Computed values

Task: estimate the RPBE//rev-vdW-DF2 result for N2H4 adsorbed on Ru(0001) precovered with 1.3 PhEt per nm² (1.59 nm² cell, PhEt: ethylbenzene) (remark: the same calculation in rev-vdW-DF2 missed its lab check on clean surfaces; the clean surface's cell may differ in width).
Answer: adsorption energy difference from the bare surface (positive if weaker) 0.42 eV

Task: estimate the r2SCAN+rVV10 result for a 3-atom Ru cluster on TiN(111), with a full layer of O in the places of the next N, and H on one O in three (remark: an idealized termination; this method missed its lab check; reactions weren't searched for, so a lower one may exist).
Answer: energy of the configuration with broken surface bonds relative to the lowest-energy intact one -1.79 eV

Q: What does rev-vdW-DF2 give for the bond scission of adsorbed HN(CH3)2 that gives N(CH3)2* and H* on molybdenum (321)?
A: The N–H distance in the transition state, breaking bond is 1.37 Å, the magnitude of the imaginary frequency at the transition state in the rigid-slab approximation is 1215 cm-1, the transition-state net Bader charge of the adsorbate is -0.30 e and the ZPE correction to E_a,fwd is -0.19 eV.

Task: estimate the scalar-relativistic PBE0 result for a pair of neutral Zr and Au atoms in vacuum (lowest-lying state found, measured from the free-atom dissociation limit) (remark: not checked against measurements).
Answer: interaction energy at a separation of 0.8 Å 682.2 eV, interaction energy at a separation of 0.9 Å 411.0 eV, interaction energy at a separation of 1 Å 252.1 eV, interaction energy at a separation of 1.1 Å 157.3 eV, interaction energy at a separation of 1.2 Å 99.28 eV and interaction energy at a separation of 1.3 Å 63.08 eV

Q: What does r2SCAN with half a core hole give for an O atom (neighbours Zn at 1.87 Å (which has 4 O), Zn at 2.07 Å (4 O), In at 2.10 Å (5 O), Zn at 2.44 Å (5 O); 3.99 Å from the defect) at an O vacancy (charge 0; the missing O was bonded to 1 Ga and 2 Zn; nearest metals Ga at 1.5 Å, Zn at 1.7 Å, Zn at 1.7 Å, Zn at 3.4 Å and Zn at 3.4 Å) in a-InGaZnO (In:Ga:Zn = 1:1:4) (remark: such values missed their lab check; a learned potential made the glass)?
A: The O K-edge XAS onset shift vs. the same atom in the defect-free structure is -0.10 eV and the shift in the center of gravity of the O K-edge absorption relative to the same atom without the defect is -0.40 eV.

Task: estimate the HSE06 + transition-state theory with r2SCAN prefactors result for H_i in low-density a-InGaZnO4 (ρ = 5.53 g/cm³) (number of atoms: 168, sample index: 8) (remark: a learned potential made the glass; the activation energy is too high, to judge by measurements).
Answer: effective activation energy of defect diffusion, charge state +1, 100 to 400 °C 1.41 eV and log10 of the diffusion prefactor in cm²/s (charge +1, 100 to 400 °C) -0.8

Q: What does rev-vdW-DF2 with HSE06 band edges give for the Ag_Ge defect in Ge-I (using elemental reference phases for the atomic chemical potentials) (remark: an unsure finite-size correction; not checked against measurements)?
A: The formation energy for E_F in the middle of the band gap is 1.64 eV and the stable charge state q at midgap E_F is -1 e.

Task: estimate the HSE06 on r2SCAN+rVV10 geometries result for non-polar orthorhombic Hf0.5Zr0.5O2 (space group Pbcn) doped with 25 cat.% Ti (zero stress, one Hf12Zr12Ti8O64 special quasirandom structure (SQS)) (remark: not checked against measurements).
Answer: energy relative to the polar o-phase (Pca2_1) -64.9 meV per formula unit

Task: estimate the B2GP-PLYP-D3(BJ)//ωB97X-D3(BJ) result for the gas-phase dissociation TiCl4(AsH3) → TiCl3(AsH3) + Cl (remark: not checked against measurements).
Answer: bond dissociation energy (BDE) at 0 K 3.52 eV

Task: estimate the PBE0-D3(BJ) result for the gas-phase reaction Ta(NtBu)F3 → Ta(NtBu)F2 + F.
Answer: R(Ta-F_LG) in the reactant, LG = leaving group 1.873 Å, total Wiberg-Mayer bond index to the leaving ligand 0.78, relaxed stretching force constant of the bond being broken 446 N/m, sum of Bader atomic charges over the leaving ligand in the reactant -0.69 e and vertical electronic dissociation energy (unrelaxed fragments) 643 kJ/mol

Task: estimate the r2SCAN+rVV10 result for a C atom (in CH4O2S, which has no bond to the surface; bonded to 3 H and S) of reacted MeSO3H (split into CH4O2S (with no bond to the surface) and O (on Si)) on Si(100)-(2×1), with one OH and one H on each dimer, and every OH on the same side of the row (coverage 0.85 per nm²) (remark: other products may be lower).
Answer: C–H bond length 1.09 Å, C–S bond length 1.79 Å and height h above the top non-H atom of the adsorbate-free slab 2.6 Å

Q: What does r2SCAN-D4//ωB97X-D3(BJ) give for MoO2Br2 + SiH4 → MoO2(SiH3)Br + HBr (silylation, gas phase) (remark: not checked against measurements; a species has a lower, rearranged form)?
A: The enthalpy change from reactants to products at 298 K is 126.4 kJ/mol.